Computed values

crystal, symmetry, system, theory, remark, theoretical electronic band gap [eV], observed
NaSrHgBi, "F-43m, no. 216", -, DFT-PBEsol, -, 0.3, -
TlRbLi2TeSe, Pm, 2 + 2 superlattice, DFT-PBEsol, -, 1.5, -
W3Sn, "Pm-3n, no. 223", -, WC, -, 0.0, -
ZrTiGe2O8, "P2/c, no. 13", 2 + 2 superlattice, GW (G₀W₀@r²SCAN), -, 4.8, -
2H delafossite AuAlO2, -, -, DFT (r2SCAN), doubtful: the gap is so narrow that the bands may be crossed or inverted, 0.1, -
TiSeS, R3m, 2 + 2 superlattice, GFN1-xTB (tight binding), -, 0.0, -
BaPb2, "P-3m1, no. 164", -, vdW-DF2, -, 0.0, -
CaTiSb2, "R-3m, no. 166", -, vdW-DF, -, 0.0, -
ordered Mg0.5Cd0.5Te, "Pmmn, no. 59", 4 + 4 superlattice, hybrid DFT (HSE06), -, 0.0, -
TiWCoCu, "Pm, no. 6", -, BEEF-vdW, -, 0.0, -
A15 Ta3Au, -, -, DFT-PBEsol, -, 0.0, "band gap = 0 eV (A15, a metal, no gap)"
TaAg, Cmme, -, DFT-PBEsol, -, 0.0, -
L10 VIr, -, -, DFT-PBEsol, -, 0.0, -
NbRu2Zn, "P4/mmm, no. 123", -, AM05, -, 0.0, -
Sc3InSe6, "R3, no. 146", -, AM05, -, 0.9, -
Fe2CoNi2Ir7, "Cmm2, no. 35", 2 + 2 superlattice, hybrid DFT (HSE06), -, 0.0, -
NbIr3, "P63/mmc, no. 194", -, HSE12, -, 0.0, -
Cs2TeSeS4, "P1, no. 1", -, DFT (r2SCAN), -, 1.3, -
Ge2SnPbC2, "Imm2, no. 44", 1 + 1 superlattice, DFT (LDA), -, 0.0, -
CsRbZn2SbP, P3m1, 1 + 1 superlattice, CAM-B3LYP, "doubtful: differences from other cells or methods may come from unequal k-meshes, smearings or other settings", 2.8, -
Sc4Au2TlCd, "P4/mmm, no. 123", 1 + 1 superlattice, hybrid DFT (HSE06), -, 0.0, -
Mg3ZnS2Te2, "Pmm2, no. 25", -, mTASK, -, 3.3, -
Co2Al2SiGe, P4mm, 1 + 1 superlattice, DFT (r2SCAN), -, 0.0, -
CrHfC2, "I41/amd, no. 141", -, DFT (LDA), -, 0.0, -
Ba3SrCa4Si4, "Pm, no. 6", -, hybrid DFT (HSE06), -, 0.7, -
BaSrCu2Si4, "C2/m, no. 12", 2 + 2 superlattice, DFT (r2SCAN), -, 0.0, -
Hf2RuRh, P4/mmm, 4 + 4 superlattice, DFT (r2SCAN), -, 0.0, -
HfZr2AlN, Cmcm, -, hybrid DFT (HSE06), -, 0.0, -
rutile-type CaCl2, -, -, DFT-PBEsol, -, 5.3, "CaCl2 (Pnnm): band gap = 10.5 eV (single crystal, XPS and quantum yield)"
AgAuC2O6, R-3, 1 + 1 superlattice, rSCAN, -, 0.0, -
CdTiO3, "R3c, no. 161", -, WC, -, 2.5, CdTiO3 (phase not stated): band gap = 2.8 eV
Sr2Ag2Bi2Se3S3, "Pm, no. 6", 1 + 1 superlattice, PBEsol0, -, 2.3, -